DFT results

Formula	System	Functional	Remark	Result
α-cristobalite SiO2(101) with 4.9 single silanols per nm²	C atom (in C7H11HfN; bonded to H, 2 C and Hf; one of 5 alike) of the adsorbed product of the step O-Hf(C5H5)(NMe2)2* + H → O-Hf(C5H5)(NMe2)* + HNMe2 (earlier: HfCp(NMe2)3 binds at O-H and loses NMe2 as HNMe2), coverage 0.61 per nm²	r²SCAN on r²SCAN+rVV10 geometries	the product may have lower forms	ground-state Bader charge of C -0.14 e; QTAIM charge of C in the presence of the core hole, including the hole's charge -1.29 e; extra electrons in the adsorbate's Bader volumes with the core hole relative to the ground state (overestimate of charge transfer) 0.14; spread of initial-state C 1s binding-energy shifts over like sites (maximum minus minimum) 0.24 eV
bare Ru(0001)	C atom (in C3NiO3; bonded to O and Ni) of the adsorbed product of the step Ni(CO)4 → Ni(CO)3* + CO*, coverage 0.99 per nm²	r²SCAN on r²SCAN+rVV10 geometries	the product may have lower forms	ground-state Bader charge of C 0.98 e; QTAIM charge of C in the presence of the core hole, including the hole's charge 0.34 e; extra electrons in the adsorbate's Bader volumes with the core hole relative to the ground state (overestimate of charge transfer) 0.96
clean Ir(111)	C atom (bonded to 3 C and Ru; one of 2 alike) of intact adsorbed Ru(EtCp)2, surface concentration Γ = 0.98 nm⁻²	r²SCAN on r²SCAN+rVV10 geometries	partly dissociated, with a bond stretched by over 18%; at best metastable, as a reacted form is lower	ground-state Bader charge of C -0.06 e; spread of initial-state C 1s binding-energy shifts over like sites (maximum minus minimum) 0.09 eV
4H-SiC(0001), with one H on each top Si atom	C atom (in C6H18HfN3; bonded to 3 H and N; one of 6 alike) of the adsorbed product of the step Si-H* + Hf(NMe2)4 → Si-Hf(NMe2)3* + HNMe2, coverage 1.02 per nm²	r²SCAN on r²SCAN+rVV10 geometries	the product may have lower forms	ground-state Bader charge of C 0.38 e; QTAIM charge of C in the presence of the core hole, including the hole's charge -0.76 e; extra electrons in the adsorbate's Bader volumes with the core hole relative to the ground state (overestimate of charge transfer) 0.15